compound  symmetry  theory  result
NbTcP  Pnma  DFT-r2SCAN  field gradient Vzz (Nb) -4.66 ×10²¹ V/m²; field gradient's asymmetry (Nb) 1; quadrupole coupling size (Nb) 36.1 MHz; highest NQR line (Nb) 5.50 MHz; field gradient Vzz (Tc) 2.87 ×10²¹ V/m²; field gradient's asymmetry (Tc) 0.61
AlCrSc₂C  No. 123  DFT-r2SCAN  field gradient Vzz (C) -1.17 ×10²¹ V/m²; field gradient's asymmetry (C) 0.00
AlRu₆Ti₅  No. 71  DFT-r2SCAN  field gradient Vzz (Al) 0.04 ×10²¹ V/m²
ThMnCsS₃  No. 63  r2SCAN+rVV10  field gradient Vzz (Cs) 5.66 ×10²¹ V/m²; field gradient's asymmetry (Cs) 0.46; quadrupole coupling size (Cs) 0.469 MHz; highest NQR line (Cs) 0.098 MHz; field gradient Vzz (Mn) -5.47 ×10²¹ V/m²; field gradient's asymmetry (Mn) 0.95
BiCd2O2(AsO4)  Cmc21  DFT-r2SCAN  field gradient Vzz (Bi) -34.2 ×10²¹ V/m²; field gradient's asymmetry (Bi) 0.26; quadrupole coupling size (Bi) 349 MHz; highest NQR line (Bi) 57.8 MHz; field gradient Vzz (Cd) -8.18 ×10²¹ V/m²; field gradient's asymmetry (Cd) 0.91
Sc5Co2Ni  I4/mcm  DFT-r2SCAN  field gradient Vzz (Co) 2.01 ×10²¹ V/m²; field gradient's asymmetry (Co) 0.50; quadrupole coupling size (Co) 20.4 MHz; highest NQR line (Co) 4.26 MHz; field gradient Vzz (Ni) -0.49 ×10²¹ V/m²; field gradient's asymmetry (Ni) 0.00
Sn₅Ni₅Zr₄Sc  No. 160  DFT-r2SCAN  field gradient Vzz (Sc) -0.28 ×10²¹ V/m²; field gradient's asymmetry (Sc) 0.00; quadrupole coupling size (Sc) 1.48 MHz; highest NQR line (Sc) 0.318 MHz
AlZnCa  No. 166  DFT-r2SCAN  field gradient Vzz (Zn) 1.15 ×10²¹ V/m²; field gradient's asymmetry (Zn) 0.71; quadrupole coupling size (Zn) 3.39 MHz; highest NQR line (Zn) 0.941 MHz
ordered Cs₀.₅K₂.₅OI  No. 65  r2SCAN+rVV10  field gradient Vzz (Cs) -26.8 ×10²¹ V/m²; field gradient's asymmetry (Cs) 0.02; quadrupole coupling size (Cs) 2.22 MHz; highest NQR line (Cs) 0.476 MHz; field gradient Vzz (O) -1.55 ×10²¹ V/m²; field gradient's asymmetry (O) 0.11
Ca2AuP  P21/m  DFT-r2SCAN  field gradient Vzz (P) -1.39 ×10²¹ V/m²; field gradient's asymmetry (P) 0.19
KSc(SO4)2  P-3m1  DFT-r2SCAN  field gradient Vzz (K) 0.116 ×10²¹ V/m²; field gradient's asymmetry (K) 0.00; quadrupole coupling size (K) 0.169 MHz; highest NQR line (K) 0.084 MHz; field gradient Vzz (Sc) -0.035 ×10²¹ V/m²; field gradient's asymmetry (Sc) 0.00
Be₈Os₃Ta  No. 156  DFT-r2SCAN  field gradient Vzz (Ta) -6.58 ×10²¹ V/m²; field gradient's asymmetry (Ta) 0.00; quadrupole coupling size (Ta) 504 MHz; highest NQR line (Ta) 108 MHz
InCuAg₂F₆  No. 14  DFT-r2SCAN  field gradient Vzz (Ag) 2.53 ×10²¹ V/m²; field gradient's asymmetry (Ag) 0.98; field gradient Vzz (Cu) 3.38 ×10²¹ V/m²; field gradient's asymmetry (Cu) 0.15; quadrupole coupling size (Cu) 18.0 MHz; highest NQR line (Cu) 9.03 MHz
Rb2K6Hg3O  C2/m  DFT-r2SCAN  field gradient Vzz (Rb) 1.73 ×10²¹ V/m²; field gradient's asymmetry (Rb) 0.46; quadrupole coupling size (Rb) 5.60 MHz; highest NQR line (Rb) 2.90 MHz; field gradient Vzz (O) -0.14 ×10²¹ V/m²; field gradient's asymmetry (O) 0.65
ordered Sc₂SbTe₀.₅Se₀.₅  No. 10  DFT-r2SCAN  field gradient Vzz (Te) -2.25 ×10²¹ V/m²; field gradient's asymmetry (Te) 0.95; field gradient Vzz (Se) 1.36 ×10²¹ V/m²; field gradient's asymmetry (Se) 0.89
CaPtZn  P63/mmc  DFT-r2SCAN  field gradient Vzz (Ca) -1.48 ×10²¹ V/m²; field gradient's asymmetry (Ca) 0.00; quadrupole coupling size (Ca) 1.46 MHz; highest NQR line (Ca) 0.313 MHz; field gradient Vzz (Zn) 9.65 ×10²¹ V/m²; field gradient's asymmetry (Zn) 0.00